Relaxed structures from a DFT study of Mg at the coincidence interface of Ru(0001) with Ta-terminated WC-type TaN(0001)

They can include metastable forms and reference structures, such as a clean host or a free molecule. Learned potentials proposed many of the starting structures, and made any amorphous part.

A periodic cell (MgN39Ru95Ta52), relaxed in r2SCAN with the first 42 atoms held:
187
Lattice="10.8172 0 0 -5.4086 9.368 0 -5.4086 3.1227 23.8692" pbc="T T T"
Ru -0.046 1.542 0.071
Ru 8.016 1.461 0.108
Ru 2.66 1.69 0.108
Ru -1.348 3.868 0.1
Ru 1.404 4 0.096
Ru -2.651 6.147 0.096
Ru -0.004 6.244 0.089
Ru 5.537 6.213 0.108
Ru 2.725 6.268 0.1
Ru -4.056 8.632 0.071
Ru -1.39 8.596 0.1
Ru 1.235 8.585 0.096
Ru 4.089 8.559 0.071
Ru 5.303 1.584 0.248
Ru 6.787 3.802 0.248
Ru 4.124 3.978 0.248
N 0.848 2.87 20.222
N -6.237 6.509 20.219
N -3.352 7.193 20.222
N 2.492 8.669 20.222
N -5.413 9.367 20.196
N -2.526 10.082 20.219
N -7.475 11.509 20.219
N 3.747 3.616 20.254
N -4.156 4.309 20.254
N -1.231 5.017 20.259
N 1.672 5.795 20.259
N -0.453 7.92 20.259
N 0.396 10.807 20.254
Ta 5.404 3.121 21.706
Ta -2.441 3.787 21.707
Ta 0.52 4.522 21.709
Ta 3.342 5.363 21.707
Ta -4.619 5.99 21.709
Ta -1.757 6.651 21.709
Ta 1.225 7.559 21.709
Ta -6.657 8.221 21.673
Ta -3.798 8.862 21.673
Ta -0.914 9.583 21.707
Ta -8.734 10.367 21.709
Ta -5.783 11.017 21.673
Ta -2.886 11.743 21.709
Ru -1.371 2.306 2.244
Ru 0.006 4.681 2.228
Ru -1.351 7.03 2.224
Ru 1.365 7.029 2.218
Ru 4.108 7.024 2.246
Ru -5.402 9.369 2.234
Ru 6.76 2.298 2.317
Ru 1.329 2.352 2.261
Ru 4.027 2.371 2.325
Ru -2.687 4.669 2.269
Ru 2.721 4.705 2.27
Ru 5.455 4.703 2.329
Ru -4.023 7.048 2.265
Ru 2.719 9.338 2.263
Ru -2.716 9.408 2.26
Ru -0.015 9.368 2.269
Ru 0.023 6.246 4.334
Ru 8.13 1.542 4.383
Ru 0.005 1.561 4.369
Ru 2.701 1.568 4.386
Ru 5.414 1.558 4.409
Ru -1.331 3.892 4.352
Ru 1.358 3.911 4.364
Ru 4.078 3.917 4.411
Ru 6.781 3.892 4.393
Ru -2.679 6.253 4.384
Ru 2.73 6.255 4.358
Ru 5.439 6.259 4.377
Ru -4.038 8.605 4.37
Ru -1.345 8.6 4.357
Ru 1.366 8.584 4.367
Ru 4.077 8.584 4.374
Ru -1.336 2.336 6.528
Ru 1.36 2.343 6.534
Ru 4.075 2.34 6.542
Ru 6.79 2.344 6.544
Ru -2.687 4.685 6.472
Ru 0.002 4.687 6.511
Ru 2.722 4.68 6.514
Ru -4.022 7.045 6.494
Ru 1.398 7.021 6.498
Ru 4.1 7.024 6.532
Ru -1.312 7.06 6.46
Ru -5.383 9.373 6.531
Ru 0.026 9.373 6.536
Ru 2.736 9.362 6.542
Ru 5.444 4.699 6.552
Ru -2.678 9.377 6.553
Ru -1.35 3.884 8.613
Ru 1.344 3.901 8.614
Ru 2.782 6.222 8.602
Ru 0.061 6.263 8.582
Ru 1.413 8.569 8.63
Ru 8.142 1.543 8.669
Ru -0.001 1.555 8.656
Ru 2.709 1.591 8.668
Ru 5.456 1.583 8.669
Ru 4.082 3.901 8.655
Ru 6.779 3.907 8.664
Mg -2.634 6.296 8.692
Ru 5.454 6.259 8.667
Ru -4.035 8.642 8.678
Ru 4.117 8.575 8.658
Ru -1.309 8.658 8.674
Ru -0.067 4.747 10.637
Ru 1.471 6.916 10.662
Ru -1.388 2.369 10.808
Ru 1.27 2.414 10.817
Ru 4.142 2.377 10.832
Ru 6.78 2.409 10.82
Ru 2.695 4.611 10.756
Ru 5.435 4.658 10.808
Ru 4.15 6.968 10.814
Ru -1.062 7.193 10.844
Ru 2.755 9.271 10.83
Ru -5.38 9.389 10.839
Ru 0.155 9.444 10.775
Ru -2.631 9.464 10.817
Ru -2.711 4.813 10.85
Ru -3.877 7.136 10.939
Ta 2.508 2.365 13.074
Ta 5.382 3.112 13.098
Ta -2.466 3.784 13.071
Ta 0.492 4.521 13.065
Ta 3.309 5.366 13.071
Ta -4.673 5.982 13.08
Ta -1.831 6.649 13.097
Ta 1.167 7.55 13.071
Ta -6.68 8.224 13.091
Ta -3.82 8.855 13.101
Ta -0.938 9.561 13.076
Ta 2.069 10.347 13.078
Ta -5.798 11.019 13.093
N 3.728 3.613 14.531
N -4.18 4.309 14.537
N -1.252 5.016 14.529
N 1.64 5.793 14.521
N -0.482 7.907 14.54
N 0.377 10.801 14.533
N -2.082 2.137 14.563
N 0.836 2.866 14.553
N 4.55 6.511 14.567
N -3.383 7.193 14.58
N 2.465 8.668 14.554
N -5.433 9.364 14.582
N -2.541 10.073 14.564
Ta 0.403 4.563 15.947
Ta 1.216 7.447 15.949
Ta 2.482 2.405 15.956
Ta 5.389 3.119 15.956
Ta -2.509 3.829 15.955
Ta 3.309 5.292 15.952
Ta -4.598 5.995 15.962
Ta -1.689 6.711 15.963
Ta -6.683 8.168 15.962
Ta -3.769 8.88 15.967
Ta -0.863 9.601 15.956
Ta 2.053 10.325 15.956
Ta -5.838 11.046 15.962
N 0.825 2.888 17.39
N 3.732 3.608 17.393
N -4.172 4.314 17.395
N -1.256 5.035 17.394
N 1.647 5.769 17.391
N -6.257 6.482 17.393
N -3.343 7.193 17.397
N -0.437 7.92 17.395
N 2.469 8.646 17.391
N -5.425 9.366 17.391
N -2.511 10.088 17.393
N 0.394 10.805 17.394
N -7.506 11.525 17.391
Ta 5.399 3.12 18.833
Ta -2.499 3.834 18.829
Ta 0.415 4.566 18.832
Ta 3.32 5.292 18.828
Ta -4.583 5.996 18.828
Ta -1.674 6.713 18.835
Ta 1.229 7.449 18.833
Ta -6.671 8.168 18.815
Ta -3.756 8.881 18.817
Ta -0.851 9.603 18.829
Ta -8.754 10.326 18.827
Ta -5.83 11.049 18.815
Ta -2.918 11.774 18.826

A periodic cell (MgN39Ru95Ta52), relaxed in r2SCAN with the first 42 atoms held:
187
Lattice="10.8172 0 0 -5.4086 9.368 0 -5.4086 3.1227 23.8692" pbc="T T T"
Ru -0.046 1.542 0.071
Ru 8.016 1.461 0.108
Ru 2.66 1.69 0.108
Ru -1.348 3.868 0.1
Ru 1.404 4 0.096
Ru -2.651 6.147 0.096
Ru -0.004 6.244 0.089
Ru 5.537 6.213 0.108
Ru 2.725 6.268 0.1
Ru -4.056 8.632 0.071
Ru -1.39 8.596 0.1
Ru 1.235 8.585 0.096
Ru 4.089 8.559 0.071
Ru 5.303 1.584 0.248
Ru 6.787 3.802 0.248
Ru 4.124 3.978 0.248
N 0.848 2.87 20.222
N -6.237 6.509 20.219
N -3.352 7.193 20.222
N 2.492 8.669 20.222
N -5.413 9.367 20.196
N -2.526 10.082 20.219
N -7.475 11.509 20.219
N 3.747 3.616 20.254
N -4.156 4.309 20.254
N -1.231 5.017 20.259
N 1.672 5.795 20.259
N -0.453 7.92 20.259
N 0.396 10.807 20.254
Ta 5.404 3.121 21.706
Ta -2.441 3.787 21.707
Ta 0.52 4.522 21.709
Ta 3.342 5.363 21.707
Ta -4.619 5.99 21.709
Ta -1.757 6.651 21.709
Ta 1.225 7.559 21.709
Ta -6.657 8.221 21.673
Ta -3.798 8.862 21.673
Ta -0.914 9.583 21.707
Ta -8.734 10.367 21.709
Ta -5.783 11.017 21.673
Ta -2.886 11.743 21.709
Ru -0.004 4.674 2.216
Ru -1.359 7.026 2.219
Ru 1.355 7.022 2.221
Ru 4.098 7.018 2.247
Ru -5.412 9.363 2.239
Ru -1.382 2.302 2.255
Ru 1.318 2.344 2.262
Ru 6.752 2.294 2.32
Ru 4.018 2.364 2.328
Ru -2.695 4.658 2.272
Ru 2.712 4.698 2.267
Ru 5.449 4.694 2.324
Ru -4.039 7.042 2.264
Ru 2.71 9.331 2.258
Ru -2.728 9.404 2.252
Ru -0.027 9.361 2.265
Ru -0.001 6.237 4.345
Ru 5.39 1.544 4.397
Ru 8.119 1.526 4.374
Ru -0.014 1.552 4.374
Ru 2.686 1.564 4.386
Ru -1.35 3.884 4.356
Ru 1.344 3.9 4.36
Ru 4.052 3.904 4.399
Ru 6.769 3.885 4.423
Ru -2.7 6.246 4.351
Ru 2.709 6.242 4.366
Ru 5.424 6.257 4.377
Ru -4.055 8.588 4.373
Ru -1.362 8.582 4.362
Ru 1.349 8.568 4.364
Ru 4.062 8.57 4.37
Ru -1.376 2.322 6.538
Ru 1.333 2.331 6.537
Ru 6.765 2.313 6.495
Ru -2.702 4.694 6.484
Ru -0.013 4.662 6.5
Ru 2.695 4.661 6.525
Ru 5.405 4.683 6.497
Ru -4.05 7.026 6.539
Ru -1.353 7.034 6.502
Ru 1.366 7.001 6.508
Ru 4.071 7.01 6.531
Ru 2.714 9.342 6.538
Ru -5.41 9.358 6.531
Ru -2.707 9.371 6.53
Ru 0.009 9.353 6.524
Ru 4.057 2.329 6.551
Ru -1.387 3.873 8.607
Ru 1.311 3.882 8.627
Ru -0.006 6.226 8.576
Ru 2.743 6.197 8.623
Ru -2.686 6.296 8.629
Ru 1.379 8.539 8.624
Ru -1.34 8.613 8.625
Ru -0.033 1.545 8.656
Ru 5.404 1.516 8.665
Ru 8.117 1.48 8.672
Ru 2.679 1.569 8.67
Ru 4.029 3.876 8.664
Mg 6.739 3.876 8.732
Ru 5.435 6.268 8.664
Ru 4.074 8.549 8.662
Ru -4.052 8.61 8.656
Ru -0.15 4.709 10.667
Ru 1.374 6.872 10.689
Ru -1.259 7.081 10.673
Ru -1.442 2.343 10.791
Ru 4.104 2.328 10.811
Ru 1.25 2.382 10.82
Ru 2.677 4.58 10.761
Ru 4.103 6.947 10.808
Ru -3.976 7.084 10.802
Ru 2.705 9.228 10.822
Ru 0.083 9.335 10.765
Ru -5.414 9.37 10.85
Ru -2.672 9.432 10.824
Ru 6.755 2.304 10.948
Ru -2.758 4.787 10.874
Ru 5.312 4.661 10.966
Ta 2.515 2.377 13.071
Ta 5.397 3.149 13.104
Ta -2.416 3.802 13.089
Ta 0.536 4.546 13.071
Ta 3.313 5.389 13.078
Ta -4.623 6.026 13.093
Ta -1.752 6.664 13.086
Ta 1.211 7.563 13.087
Ta -6.667 8.23 13.089
Ta -3.8 8.868 13.094
Ta -0.914 9.583 13.072
Ta 2.082 10.37 13.076
Ta -5.777 11.025 13.083
N 3.745 3.625 14.534
N -4.155 4.318 14.537
N -1.229 5.03 14.532
N 1.661 5.808 14.54
N -0.455 7.922 14.534
N 0.397 10.812 14.539
N -2.069 2.146 14.563
N 0.851 2.876 14.554
N 4.574 6.516 14.565
N -3.355 7.199 14.566
N 2.489 8.673 14.569
N -5.417 9.374 14.575
N -2.527 10.084 14.561
Ta 2.495 2.412 15.955
Ta 5.404 3.125 15.959
Ta -2.495 3.838 15.959
Ta 0.419 4.572 15.952
Ta 3.326 5.298 15.957
Ta -4.579 6.003 15.962
Ta -1.671 6.721 15.956
Ta 1.235 7.456 15.957
Ta -6.666 8.174 15.963
Ta -3.753 8.888 15.963
Ta -0.849 9.611 15.954
Ta 2.068 10.331 15.959
Ta -5.825 11.054 15.958
N 0.835 2.893 17.39
N 3.741 3.612 17.394
N -4.16 4.32 17.396
N -1.246 5.043 17.394
N 1.659 5.775 17.395
N -6.245 6.487 17.393
N -3.33 7.199 17.394
N -0.429 7.926 17.396
N 2.481 8.652 17.394
N -5.414 9.371 17.388
N -2.502 10.093 17.391
N 0.403 10.81 17.395
N -7.495 11.531 17.392
Ta 5.404 3.123 18.834
Ta -2.493 3.836 18.83
Ta 0.42 4.569 18.834
Ta 3.326 5.295 18.83
Ta -4.577 5.999 18.828
Ta -1.669 6.716 18.835
Ta 1.235 7.452 18.835
Ta -6.665 8.171 18.815
Ta -3.75 8.884 18.816
Ta -0.847 9.606 18.83
Ta -8.748 10.329 18.827
Ta -5.825 11.051 18.814
Ta -2.913 11.777 18.826

A periodic cell (MgN39Ru95Ta52), relaxed in r2SCAN with the first 42 atoms held:
187
Lattice="10.8172 0 0 -5.4086 9.368 0 -5.4086 3.1227 23.8692" pbc="T T T"
Ru -0.046 1.542 0.071
Ru 8.016 1.461 0.108
Ru 2.66 1.69 0.108
Ru -1.348 3.868 0.1
Ru 1.404 4 0.096
Ru -2.651 6.147 0.096
Ru -0.004 6.244 0.089
Ru 5.537 6.213 0.108
Ru 2.725 6.268 0.1
Ru -4.056 8.632 0.071
Ru -1.39 8.596 0.1
Ru 1.235 8.585 0.096
Ru 4.089 8.559 0.071
Ru 5.303 1.584 0.248
Ru 6.787 3.802 0.248
Ru 4.124 3.978 0.248
N 0.848 2.87 20.222
N -6.237 6.509 20.219
N -3.352 7.193 20.222
N 2.492 8.669 20.222
N -5.413 9.367 20.196
N -2.526 10.082 20.219
N -7.475 11.509 20.219
N 3.747 3.616 20.254
N -4.156 4.309 20.254
N -1.231 5.017 20.259
N 1.672 5.795 20.259
N -0.453 7.92 20.259
N 0.396 10.807 20.254
Ta 5.404 3.121 21.706
Ta -2.441 3.787 21.707
Ta 0.52 4.522 21.709
Ta 3.342 5.363 21.707
Ta -4.619 5.99 21.709
Ta -1.757 6.651 21.709
Ta 1.225 7.559 21.709
Ta -6.657 8.221 21.673
Ta -3.798 8.862 21.673
Ta -0.914 9.583 21.707
Ta -8.734 10.367 21.709
Ta -5.783 11.017 21.673
Ta -2.886 11.743 21.709
Ru -1.382 2.308 2.246
Ru -0.006 4.681 2.217
Ru -1.361 7.032 2.22
Ru 1.353 7.029 2.216
Ru -5.413 9.369 2.232
Ru 6.749 2.3 2.32
Ru 1.318 2.353 2.259
Ru 4.017 2.373 2.321
Ru -2.696 4.666 2.266
Ru 2.709 4.706 2.266
Ru 5.444 4.703 2.318
Ru 4.094 7.024 2.261
Ru -4.04 7.052 2.258
Ru 2.707 9.338 2.258
Ru -2.728 9.41 2.251
Ru -0.028 9.369 2.27
Ru -0.008 6.25 4.34
Ru 8.11 1.547 4.378
Ru -0.014 1.566 4.363
Ru 2.683 1.574 4.383
Ru 5.392 1.561 4.407
Ru -1.357 3.898 4.358
Ru 1.34 3.912 4.356
Ru 4.055 3.919 4.412
Ru 6.766 3.897 4.402
Ru -2.698 6.253 4.356
Ru 2.705 6.253 4.361
Ru 5.421 6.262 4.378
Ru -4.056 8.604 4.376
Ru -1.365 8.597 4.367
Ru 1.345 8.583 4.364
Ru 4.058 8.587 4.368
Ru -1.369 2.341 6.529
Ru 1.331 2.348 6.533
Ru 6.759 2.345 6.544
Ru -2.713 4.704 6.518
Ru -0.021 4.683 6.502
Ru 2.69 4.673 6.511
Ru 5.404 4.688 6.525
Ru 1.356 7.029 6.491
Ru 4.062 7.026 6.531
Ru -4.043 7.054 6.519
Ru -1.356 7.052 6.506
Ru -5.403 9.381 6.514
Ru -2.713 9.39 6.544
Ru 0.012 9.373 6.535
Ru 2.7 9.366 6.524
Ru 4.047 2.352 6.555
Ru -0.028 1.559 8.648
Ru -1.401 3.905 8.619
Ru 1.307 3.899 8.616
Ru 2.709 6.208 8.576
Ru -2.705 6.299 8.623
Ru -0.005 6.256 8.569
Ru 5.453 6.262 8.591
Ru -1.339 8.636 8.624
Ru 1.397 8.562 8.64
Ru 4.085 8.593 8.594
Ru 8.106 1.539 8.654
Ru 2.674 1.594 8.665
Ru 5.414 1.567 8.663
Ru 4.049 3.925 8.69
Ru 6.747 3.921 8.657
Ru -4.069 8.618 8.676
Ru -0.113 4.731 10.671
Ru 1.362 6.902 10.684
Mg 4.119 6.91 10.734
Ru -1.261 7.119 10.673
Ru -1.436 2.347 10.801
Ru 1.22 2.4 10.818
Ru 4.103 2.362 10.819
Ru 6.734 2.369 10.814
Ru 2.624 4.545 10.81
Ru 5.439 4.601 10.847
Ru -2.765 4.776 10.758
Ru 2.723 9.299 10.826
Ru -5.392 9.41 10.848
Ru 0.105 9.367 10.772
Ru -2.664 9.457 10.813
Ru -3.907 7.125 10.88
Ta 2.517 2.355 13.076
Ta 5.393 3.116 13.105
Ta -2.439 3.789 13.07
Ta 0.517 4.527 13.082
Ta 3.343 5.353 13.094
Ta -4.628 5.972 13.083
Ta -1.752 6.636 13.084
Ta 1.227 7.558 13.077
Ta -6.654 8.234 13.119
Ta -3.796 8.851 13.1
Ta -0.918 9.568 13.075
Ta 2.078 10.366 13.078
Ta -5.777 11.025 13.092
N 3.741 3.609 14.539
N -4.158 4.301 14.54
N -1.227 5.015 14.533
N 1.665 5.794 14.531
N -0.452 7.908 14.53
N 0.396 10.799 14.539
N -2.063 2.141 14.561
N 0.851 2.863 14.56
N 4.586 6.501 14.586
N -3.35 7.185 14.565
N 2.497 8.671 14.559
N -5.415 9.362 14.577
N -2.525 10.07 14.566
Ta 2.496 2.401 15.958
Ta 5.404 3.115 15.961
Ta -2.493 3.829 15.954
Ta 0.421 4.563 15.953
Ta 3.328 5.291 15.961
Ta -4.576 5.993 15.963
Ta -1.669 6.711 15.955
Ta 1.237 7.447 15.955
Ta -6.663 8.164 15.967
Ta -3.75 8.876 15.966
Ta -0.847 9.6 15.956
Ta 2.07 10.325 15.958
Ta -5.823 11.046 15.963
N 0.836 2.887 17.392
N 3.742 3.606 17.396
N -4.16 4.313 17.396
N -1.245 5.035 17.395
N 1.66 5.769 17.395
N -6.243 6.481 17.397
N -3.328 7.191 17.394
N -0.426 7.919 17.395
N 2.482 8.646 17.393
N -5.413 9.364 17.391
N -2.5 10.086 17.393
N 0.405 10.803 17.396
N -7.494 11.525 17.391
Ta 5.405 3.119 18.835
Ta -2.493 3.833 18.83
Ta 0.42 4.566 18.834
Ta 3.326 5.291 18.831
Ta -4.576 5.996 18.829
Ta -1.668 6.713 18.834
Ta 1.235 7.449 18.834
Ta -6.664 8.168 18.817
Ta -3.75 8.88 18.816
Ta -0.846 9.602 18.83
Ta -8.748 10.326 18.827
Ta -5.824 11.048 18.816
Ta -2.913 11.774 18.828

A periodic cell (MgN39Ru95Ta52), relaxed in r2SCAN with the first 42 atoms held:
187
Lattice="10.8172 0 0 -5.4086 9.368 0 -5.4086 3.1227 23.8692" pbc="T T T"
Ru -0.046 1.542 0.071
Ru 8.016 1.461 0.108
Ru 2.66 1.69 0.108
Ru -1.348 3.868 0.1
Ru 1.404 4 0.096
Ru -2.651 6.147 0.096
Ru -0.004 6.244 0.089
Ru 5.537 6.213 0.108
Ru 2.725 6.268 0.1
Ru -4.056 8.632 0.071
Ru -1.39 8.596 0.1
Ru 1.235 8.585 0.096
Ru 4.089 8.559 0.071
Ru 5.303 1.584 0.248
Ru 6.787 3.802 0.248
Ru 4.124 3.978 0.248
N 0.848 2.87 20.222
N -6.237 6.509 20.219
N -3.352 7.193 20.222
N 2.492 8.669 20.222
N -5.413 9.367 20.196
N -2.526 10.082 20.219
N -7.475 11.509 20.219
N 3.747 3.616 20.254
N -4.156 4.309 20.254
N -1.231 5.017 20.259
N 1.672 5.795 20.259
N -0.453 7.92 20.259
N 0.396 10.807 20.254
Ta 5.404 3.121 21.706
Ta -2.441 3.787 21.707
Ta 0.52 4.522 21.709
Ta 3.342 5.363 21.707
Ta -4.619 5.99 21.709
Ta -1.757 6.651 21.709
Ta 1.225 7.559 21.709
Ta -6.657 8.221 21.673
Ta -3.798 8.862 21.673
Ta -0.914 9.583 21.707
Ta -8.734 10.367 21.709
Ta -5.783 11.017 21.673
Ta -2.886 11.743 21.709
Ru -1.381 2.303 2.247
Ru -0.006 4.678 2.224
Ru -1.356 7.028 2.225
Ru 1.354 7.022 2.224
Ru 4.099 7.02 2.247
Ru -5.412 9.366 2.237
Ru -2.726 9.407 2.247
Ru 1.318 2.347 2.259
Ru 6.75 2.297 2.323
Ru 4.021 2.368 2.323
Ru -2.696 4.662 2.277
Ru 2.713 4.701 2.277
Ru 5.447 4.697 2.324
Ru -4.038 7.047 2.259
Ru 2.711 9.335 2.259
Ru -0.025 9.366 2.277
Ru 8.114 1.538 4.382
Ru -0.013 1.554 4.371
Ru 2.684 1.566 4.382
Ru 5.396 1.551 4.413
Ru -1.361 3.882 4.354
Ru 1.352 3.9 4.355
Ru 4.055 3.913 4.414
Ru 6.771 3.893 4.414
Ru -2.705 6.241 4.355
Ru -0.001 6.242 4.365
Ru 2.722 6.244 4.355
Ru 5.424 6.255 4.383
Ru -4.056 8.597 4.371
Ru -1.365 8.598 4.354
Ru 1.349 8.584 4.354
Ru 4.065 8.576 4.372
Ru -0.01 4.649 6.444
Ru -1.373 7.046 6.445
Ru 1.384 7.029 6.444
Ru -1.366 2.33 6.532
Ru 1.339 2.338 6.542
Ru 4.048 2.336 6.547
Ru 6.767 2.332 6.546
Ru -2.695 4.694 6.54
Ru 2.688 4.682 6.54
Ru 5.411 4.69 6.546
Ru -4.05 7.033 6.541
Ru 4.071 7.015 6.532
Ru -5.409 9.365 6.539
Ru -2.705 9.38 6.533
Ru 0.007 9.351 6.541
Ru 2.71 9.354 6.541
Mg 0.003 6.241 8.505
Ru 1.335 3.871 8.638
Ru -2.719 6.27 8.637
Ru 1.386 8.582 8.639
Ru 8.114 1.523 8.665
Ru -0.026 1.55 8.664
Ru 2.675 1.573 8.665
Ru 5.42 1.552 8.665
Ru -1.405 3.85 8.658
Ru 4.048 3.891 8.664
Ru 6.759 3.911 8.664
Ru 2.775 6.22 8.66
Ru 5.44 6.259 8.664
Ru -4.048 8.61 8.664
Ru 4.076 8.564 8.663
Ru -1.367 8.653 8.66
Ru -0.126 4.779 10.684
Ru 1.334 6.861 10.688
Ru -1.199 7.077 10.685
Ru -1.439 2.317 10.828
Ru 4.101 2.343 10.821
Ru 1.26 2.375 10.824
Ru 6.734 2.373 10.82
Ru 2.674 4.593 10.777
Ru 5.392 4.638 10.82
Ru -2.761 4.751 10.778
Ru 4.123 6.958 10.829
Ru -3.975 7.083 10.823
Ru 2.719 9.264 10.825
Ru -5.408 9.364 10.849
Ru -2.678 9.45 10.829
Ru 0.091 9.377 10.781
Ta 2.522 2.366 13.078
Ta 5.404 3.122 13.095
Ta -2.438 3.796 13.081
Ta 0.525 4.501 13.066
Ta 3.331 5.361 13.081
Ta -4.627 5.996 13.077
Ta -1.781 6.658 13.066
Ta 1.24 7.575 13.068
Ta -6.657 8.222 13.097
Ta -3.801 8.862 13.097
Ta -0.905 9.578 13.082
Ta 2.091 10.37 13.077
Ta -5.782 11.015 13.097
N 3.746 3.615 14.534
N -4.157 4.311 14.534
N -1.229 5.026 14.521
N 1.663 5.793 14.522
N -0.448 7.915 14.522
N 0.398 10.807 14.534
N -2.062 2.145 14.564
N 0.849 2.866 14.561
N 4.574 6.512 14.565
N -3.357 7.194 14.562
N 2.494 8.672 14.562
N -5.413 9.367 14.584
N -2.526 10.075 14.564
Ta 0.419 4.569 15.949
Ta -1.668 6.715 15.949
Ta 1.235 7.449 15.949
Ta 2.495 2.406 15.958
Ta 5.404 3.121 15.957
Ta -2.494 3.835 15.954
Ta 3.327 5.293 15.954
Ta -4.579 5.999 15.958
Ta -6.664 8.17 15.965
Ta -3.751 8.882 15.965
Ta -0.847 9.604 15.955
Ta 2.07 10.328 15.958
Ta -5.824 11.049 15.965
N 0.835 2.89 17.392
N 3.743 3.609 17.394
N -4.16 4.317 17.394
N -1.245 5.04 17.391
N 1.659 5.771 17.391
N -6.244 6.483 17.392
N -3.329 7.194 17.392
N -0.427 7.921 17.392
N 2.481 8.649 17.392
N -5.413 9.367 17.391
N -2.5 10.089 17.392
N 0.404 10.807 17.394
N -7.495 11.528 17.392
Ta 5.404 3.121 18.833
Ta -2.493 3.835 18.829
Ta 0.42 4.567 18.832
Ta 3.326 5.293 18.829
Ta -4.577 5.997 18.827
Ta -1.668 6.714 18.832
Ta 1.235 7.45 18.832
Ta -6.665 8.169 18.816
Ta -3.75 8.882 18.816
Ta -0.846 9.604 18.829
Ta -8.749 10.327 18.827
Ta -5.824 11.05 18.816
Ta -2.913 11.775 18.827
